DFT results

[r²SCAN] SrCdAl₃ (I4mm): root-mean-square Fermi velocity = 9.23 10⁵ m/s, plasma frequency along a = 5.17 eV, plasma frequency along b = 5.17 eV, plasma frequency along c = 1.97 eV
[r²SCAN+rVV10] ZnBeO₂ (I4̄2d): volume = 8.9 Å³/atom
[RPA, on RPBE's structures] MnPd3Cu4 (Im-3m), (110) surface, sites: 1: adsorption energy of H in the RPA = -0.33 eV
[r²SCAN+rVV10] HfMnAs (Pnma): magnetic moment = 0.00 μB/atom
[r²SCAN] NaErTi₂O₆ (Pmc2₁), neutral missing oxygen atom, O-rich conditions: formation energy = 5.99 eV
[r²SCAN] V₆CrGa (I4/mmm): flatness of the equilibrium shape = 1, elongation of the equilibrium shape = 1
[r²SCAN+rVV10] HgZnSe₂ (P4̄m2): formation energy = -0.51 eV/atom
[DD-RSH-CAM with spin-orbit coupling] InSbS3 (Cmc21): calculated excess of the least direct gap over the band gap by DD-RSH-CAM = 0.64 eV
[r²SCAN] Ag₂Ga₂SeS₃ (C2), neutral missing silver atom: change of the net moment by a vacancy = 0.00 μB
[r²SCAN+rVV10, for its lowest face] HfNiAl (P6̄2m): surface energy = 2.33 J/m², work function = 4.40 eV
[HSE06] K₂HfO₃ (P6₃/mcm): calculated band gap = 5.77 eV
[r²SCAN+rVV10] post-perovskite calcium tin oxide: magnetic moment = 0.00 μB/atom
[r²SCAN+U] CaV₄O₁₀ (P1̄): formation energy = -2.59 eV/atom
[the study of a defect (r²SCAN, against HSE06's band edges)] MgZn₃Se₄ (P4̄3m), tin atom occupying a selenium lattice site: defect's formation energy in mid-gap, under the growth that favours it = 2.56 eV
[r²SCAN] Na₂LaGe₄ (Immm): calculated band gap = 0.00 eV
[r²SCAN+rVV10] Mg4NiRh (I422), (101) surface, no spin: surface energy = 1.35 J/m2